{"formula": "PtAl", "sg": "P213", "case": "free-standing 0.69 nm thick (110) film, 12 atomic layers, both faces Al-terminated and cut 0.65 Å above the next Al/Pt layer", "xc": "PBEsol on rescaled r²SCAN geometries", "DOS at EF [states/(eV atom)]": 0.553}